Crystal & Space group & Case & Method & Remark & Result \\
\hline
bare rhodium (111) substrate & - & band of the antisymmetric C-H stretch of CH3 bonded to C (the highest in wavenumber of 3 such; 2 modes per cell) at the reacting site after the step ZnEt2 → ZnEt* + Et*, A$_{cell}$ = 1.0 nm² & r2SCAN+rVV10 & the product may have lower forms & average bond length for the stretching mode 1.096 Å; bond-parallel Cartesian force constant k$_∥$ between the two bonded atoms 28.9 eV/Å²; weight of the assigned motion in the band 78 % \\
NbC & Fm-3m & Si on C's site & RPBE on r2SCAN geometries & not checked against measurements; the ideal crystal is unstable in this method & defect formation energy of dissolved Si, carbon chemical potential from diamond, Si from its bulk 3.09 eV \\
amorphous InGaZnO$_4$ with a surface OH density of 6.9 nm⁻² & - & band of the O-H stretch of OH bonded to two Zn (one mode per cell) at the reacting site before the step O-H* + Si(OEt)4 → O-Si(OEt)3* + EtOH, A$_{cell}$ = 1.2 nm² & rev-vdW-DF2 & one small patch, and a learned potential made the glass & average bond length for the stretching mode 0.972 Å \\
V_O in a-Ga-Sn-O (Ga:Sn = 1:1) & - & averaged across sites & HSE06 & a learned potential made the glass; not checked against measurements & minimum activation energy for a single vacancy jump, charge state +2 0.70 eV \\
unmodified NiAl (110) surface & - & ordered monolayer of the phosphonic acid C8H19O3P (R-PO(OH)2 → RPO3H* + ½ H2, R = octyl), surface density 4.33 molecules per nm², 1 in each cell & rev-vdW-DF2 & this kind of calculation missed its lab check; such tilts were far too large & tilt angle of the tails relative to the surface normal 36 degrees \\
regular Si-Si bond with added H and OH near the interface of SiO2 on Si0.75Ge0.25(001) strained to Si & - & within Si$_{0.75}$Ge$_{0.25}$, 1.6 Å from interface no. 1 & r2SCAN & one site in one model; shallow levels aren't counted; a lower structure may be missing; its depth differs with its charge & thermodynamically stable charge state for all Fermi levels in the Si$_{0.75}$Ge$_{0.25}$ gap 0.00 e \\
MoH2Cp2 adsorbed on Mo(321) precovered with 10.8 NH per nm² & - & 1.67 nm² cell & r2SCAN+rVV10//rev-vdW-DF2 & the same calculation in rev-vdW-DF2 missed its lab check on clean surfaces; a pose with a barely broken bond is lower; an adsorbed state may be short-lived & adsorption energy E$_{ads}$ (negative = bound) -0.60 eV \\
zincblende SiGe & F$\bar{4}$3m & Si-site Ag ($\mathrm{Ag_{Si}}$), an ordered alloy, charge 0, spin 1/2, about Cs symmetry, nucleus: Si with 4 Ge at 2.40 to 2.42 Å, 2.4 Å from the atom with the most spin, mean of 2 alike & PBEsol on HSE06 geometries & not the lowest state that a search found; not HSE06's ground state; may be spin-contaminated; sensitive to the k-mesh & atomic spin population (Voronoi partitioning) 0.004 electrons \\
amorphous GaZnO_x (Ga/Zn = 1/5) & - & Zn atom (bonded to 4 O; 3.63 Å from the defect) at an O vacancy holding one H (charge -1; as H on metal; the missing O was bonded to 4 Zn; nearest metals Zn at 1.6 Å, Zn at 1.7 Å, Zn at 1.7 Å, Zn at 2.2 Å and Zn at 3.5 Å) & r2SCAN & such values missed their lab check; a learned potential made the glass; metals trap two of the electrons, and in HSE06 such forms are almost never as stable as charge +1 & electric quadrupole interaction constant C_Q(⁶⁷Zn) 26.6 MHz; asymmetry η$_Q$ of the quadrupole coupling tensor 0.84 \\
TaSi2 & P6222 & Re on Ta's site & PBEsol on r2SCAN geometries & not checked against measurements & dissolution energy of Re with elemental bulk Re and Ta as reference states 0.80 eV \\
bare Cu(111) & - & one impact of a neutral 75 eV Ar atom, incident along the normal, aimed at a point 0.1 Å from the middle of the widest gap between the top atoms, on a line that passes 1.36 Å from Cu at the top and 1.47 Å from Cu at the top, slab at 0 K, depths below the host's highest atom, negative above it & r2SCAN molecular dynamics & one trajectory, not a mean & change in potential energy ΔU at t = 0.7 fs -0.03 eV; change in potential energy ΔU at t = 4.1 fs 0.01 eV; change in potential energy ΔU at t = 7.5 fs 0.38 eV; change in potential energy ΔU at t = 11 fs 1.95 eV; change in potential energy ΔU at t = 14.5 fs 7.77 eV; change in potential energy ΔU at t = 18.2 fs 22.54 eV \\
bare cubic TaN(100), distorted & - & surface Ta atom (bonded to 5 N, and to F of the adsorbate; 0.5 Å below the adsorbate-free surface's top heavy atom) beside reacted CF (split into C (on N and Ta) and F (on Ta)), coverage 0.65 per nm² & r2SCAN on r2SCAN+rVV10 geometries & the thin slab distorts; the surface is metastable, as it has a lower form; other products may be lower & ground-state Bader charge of Ta 2.20 e; final-state Bader charge of Ta, including the core-hole charge 1.71 e \\
the gas-phase ligand exchange NbHCl4 + SiH4 → NbH2Cl3 + SiH3Cl & - & - & ωB97X-D3(BJ) & - & r(Nb–H) for the bond formed in the first product 1.72 Å; Mayer bond index for the Nb-H bond formed in the first product 0.94; q_Nb (Hirshfeld, product 1) 0.67 e; new Si–Cl bond length in the second product 2.05 Å; Mayer bond index for the Si-Cl bond formed in the second product 1.13; Hirshfeld charge on Si in the second product 0.34 e \\
α-quartz SiO2(10-10) with 7.6 vicinal silanols per nm², after adsorbing 0.8 HCl per nm² & - & reaction HCl(g) → HCl(surface, split or whole), A = 1.31 nm² per surface cell & HSE06//r2SCAN+rVV10 & not checked against measurements & average reaction energy from zero to this coverage -0.22 eV \\
amorphous InZnO_x (In/Zn = 1/2) & - & O atom (bonded to 3 In and 1 Zn; 3.20 Å from the defect) at an O vacancy with one H 2.5 Å away (charge -1; as H on metal; the missing O was bonded to 1 In and 3 Zn; the metals nearest to the vacant site are In at 1.6 Å, Zn at 1.8 Å, Zn at 1.8 Å, Zn at 2.1 Å and In at 3.4 Å) & r2SCAN & such values missed their lab check; a learned potential made the glass; it may ionize in a larger cell; metals trap two of the electrons, and in HSE06 such forms are almost never as stable as charge +1 & ¹⁷O quadrupolar coupling constant C_Q 2.91 MHz; asymmetry η$_Q$ of the quadrupole coupling tensor 0.56 \\
gaseous NbCl5(OMe2) & - & name: pentachloro(dimethyl ether)niobium & G0W0@ωB97X-D3(BJ)//ωB97X-D3(BJ) & not checked against measurements & IE of occupied level 1, numbered from the top with degenerate levels merged 10.6 eV; IE of occupied level 2, numbered from the top with degenerate levels merged 11.2 eV; IE of occupied level 3, numbered from the top with degenerate levels merged 11.2 eV; IE of occupied level 4, numbered from the top with degenerate levels merged 11.7 eV; IE of occupied level 5, numbered from the top with degenerate levels merged 11.8 eV; IE of occupied level 6, numbered from the top with degenerate levels merged 12.6 eV \\
the gas-phase ligand exchange MoH(O)2Cl + BH3 → MoH2(O)2 + BH2Cl & - & - & PW6B95-D3(BJ)//ωB97X-D3(BJ) & not checked against measurements & reaction enthalpy ΔH$_r$ (298 K) 51.1 kJ/mol \\
Ge(100)-(2×1), with one H on each dimer atom & - & O atom (in C4H10AlO; bonded to C and Al) of the adsorbed product of the step Ge-H* + AlMe2(OiPr) → Ge-AlMe(OiPr)* + CH4, coverage 0.78 per nm² & r2SCAN on r2SCAN+rVV10 geometries & the product may have lower forms & ground-state Bader charge of O -1.39 e; final-state Bader charge of O, including the core-hole charge -0.78 e; gain in QTAIM electron population of the adsorbate due to the core hole (exaggerates the charge transfer) 0.26 \\
otherwise H-covered diamond(001)-2×1 & - & reaction Br* + H* → HBr(g) (recombinative desorption) at the two atoms of one dimer (C-Br and C-H), 1.01 nm² cell & rev-vdW-DF2//r2SCAN+rVV10 & r2SCAN+rVV10 missed its lab check on barriers; a higher saddle may lie on the way; a lower path may exist; the products lie above the transition state; the saddle covers only part of the step; the saddle may be that of another motion; the surface rearranged as it relaxed & activation barrier 2.70 eV; energetic span δE, max(E$_j$ − E$_i$) with state j after state i, desorption included 3.06 eV \\
homogeneous gas-phase protolytic reaction between Ga(C$_2$H$_5$)$_2$F and HF producing Ga(C$_2$H$_5$)F$_2$ and C$_2$H$_6$ & - & - & r2SCAN-D4//ωB97X-D3(BJ) & - & reaction enthalpy ΔH$_r$ (298 K) -112.6 kJ/mol \\
interstitially incorporated Rh in amorphous TiO$_2$ & - & ground-state site in each structural model, averaged over models & PBEsol on r2SCAN geometries & not checked against measurements; a learned potential made the glass & E(3+/+) - E$_{VBM}$ 1.68 eV \\
monoclinic HfO$_2$ & P2$_1$/c & complex formed by Hf-site Ca and Hf-site Sn ($\mathrm{Ca_{Hf}}$–$\mathrm{Sn_{Hf}}$), charge -1, spin 1/2, about C1 symmetry, nucleus: O with 3 Hf at 2.05 to 2.13 Å, 4.93 Å from the atom with the most spin & r2SCAN on HSE06 geometries & this charge is never the stable one; in a test radical the isotropic part was over 25% off the all-electron value & isotropic hyperfine interaction with the oxygen-17 nucleus -4.25 MHz; ¹⁷O anisotropic hfi parameter (A∥ − a)/2 -3.76 MHz \\
amorphous GaZnO_x (Ga/Zn = 1/1) & - & Zn atom (bonded to 4 O at 1.85 to 2.10 Å), quenched sample no. 3, free of defects & r2SCAN with semicore states & such values missed their lab check; a learned potential made the glass & electric quadrupole interaction constant C_Q(⁶⁷Zn) 29.0 MHz \\
AlCl adsorbed on Al/Cu-terminated θ-CuAl2(101) & - & - & RPBE//rev-vdW-DF2 & the same calculation in rev-vdW-DF2 missed its lab check & adsorption energy E$_{ads}$ (negative = bound) -1.69 eV; formation energy relative to Al(s), HCl(g) and H$_2$(g) -1.35 eV \\
body-centered tetragonal NbO$_2$ & I4$_1$/a & Ru interstitial ($\mathrm{Ru_{i}}$) & r2SCAN & this charge state isn't settled & distance between Ru and its nearest neighbor O in the +6 charge state 1.99 Å; distance between Ru and its nearest neighbor O in the +5 charge state 2.02 Å; distance between Ru and its nearest neighbor O in the +4 charge state 2.03 Å; distance between Ru and its nearest neighbor O in the +2 charge state 2.03 Å; distance between Ru and its nearest neighbor O in the 0 charge state 2.01 Å \\
the reaction Sc(Me-amd)Cp2* → Sc(cyclo[CCHCHCHCH])(Me-amd)(Cp)* + H* on Al/Sc-terminated Al3Sc(111) precovered with 10.3 Sc per nm² & - & 2.03 nm² cell, Me-amd: N,N'-dimethylacetamidinate & rev-vdW-DF2 & this method missed its lab check on clean surfaces' barriers; the barrier may be far too high, as the path may not begin at the reactant's lowest pose; the surface itself rearranges; the program warned about an electronic state; the barrier may be far too high, as the top wasn't joined to the reactant; no saddle, as the path falls straight to the products & highest energy on the proposed pathway, relative to the vapor-phase reactant -3.82 eV \\
interstitial W in a-C:H (36 at.% H) & - & charge state 0, ground-state site in each structural model, averaged over models & HSE06 on r2SCAN geometries & not checked against measurements; the glass is a bond-switching model; the glass settled further in some cells; an electronic state is unsure & solution energy relative to a free W atom -4.45 eV \\
Ir(111)-(2×2)-O (θ = 1/4, fcc sites) & - & surface Ir atom (bonded to 9 Ir, and to Cl of the adsorbate; 1.2 Å below the adsorbate-free surface's top heavy atom; one of 3 alike) beside reacted SOCl2 (split into ClOS (on Ir and O) and Cl (on Ir)), adsorbate coverage of 0.98 per nm² & RPBE ΔSCF on r2SCAN+rVV10 geometries & other products may be lower & Ir 4f7/2 binding energy (referenced to the Fermi level, calibrated to one measured line) 60.58 eV; Ir 4f7/2 core-level shift with respect to the substrate line -0.23 eV \\
solid Re(C8H7)(CO)3 (C8H7 has SMILES C1=Cc2ccc[c-]2C1) & - & molecular crystal, space group P-1, 2 formula units per primitive cell & rev-vdW-DF2 & this method missed its lab check on differences between like compounds; probably too high, as the crystal has no thermal expansion or disorder; a very soft mode may overstate the entropy and pressure & Δ$_{sub}$S at 298 K and 1 bar 224 J/(mol K) \\
monoclinic (P21/c) Hf$_{0.5}$Zr$_{0.5}$O$_2$ where La and Gd occupy 6.25% and 6.25% of the cation sites and compensating vacancies occupy 3.12% of the O sites & - & zero external stress, random alloy modelled by one Hf$_{14}$Zr$_{14}$La$_2$Gd$_2$O$_{62}$ SQS & LDA & not checked against measurements & shortest pseudocubic lattice parameter 5.112 Å; intermediate pseudocubic lattice parameter 5.202 Å; longest pseudocubic lattice parameter 5.255 Å \\
α-Al$_2$O$_3$ & R$\bar{3}$c & complex formed by Al-site La and an O interstitial ($\mathrm{La_{Al}}$–$\mathrm{O_{i}}$), charge -1, spin 1/2, about C1 symmetry, nucleus: O with 3 Al at 1.79 to 1.86 Å and 1 La at 2.55 Å, 2.13 Å from the atom with the most spin & HSE06 & this charge is never the stable one & isotropic hyperfine interaction with the oxygen-17 nucleus -24.3 MHz; ¹⁷O anisotropic hfi parameter (A∥ − a)/2 -9.39 MHz; ¹⁷O NQCC 2.96 MHz; asymmetry of the EFG tensor 0.65; atomic spin population (Voronoi partitioning) 0.050 electrons; PAW-sphere s spin population of the atom 0.003 electrons \\
In-Ga-Zn oxide (amorphous, 3:2:1 metal atomic ratio) & - & O atom (neighbours Ga at 1.88 Å (which has 4 O), Zn at 2.07 Å (4 O), In at 2.10 Å (4 O), Zn at 2.49 Å (5 O); 2.48 Å from the defect) at an O vacancy (charge +2; the missing O was bonded to 1 In, 1 Ga and 2 Zn; nearest metals In at 2.2 Å, Zn at 2.3 Å, Ga at 2.5 Å, Zn at 2.6 Å and In at 3.6 Å) & r2SCAN ΔSCF & not checked against measurements; a learned potential made the glass; includes a lasting rearrangement of the glass; without the cell's charged background, about 0.2 eV higher per unit of positive charge & ΔE$_B$(O 1s) with respect to the pristine-film O average 1.08 eV \\